First-principles data

Crystal; Case; Method; Remark; Change in the electrostatic potential offset (upper vacuum plateau minus lower) [mV]; Switchable 2D polarization (half the absolute change in out-of-plane dipole moment per unit area) [pC/m]
antiparallel bilayer of GaSe-type AlS on PtS2 sliding from AbC AccA to AbC BaaB stacking; sites lettered from the bottom, anions in capitals, strained to a common lattice; HSE06-D3(BJ) on r2SCAN+rVV10 geometries; not checked against measurements; -58.4; 0.258